With HISS, we obtain for H_i defect in amorphous Ga-Zn oxide, cation ratio Ga:Zn = 1:5 (remark: a learned potential made the glass; not checked against measurements) a σ[ε(+1/-1)] over sites (q = -1: hydride only) of 0.23 eV.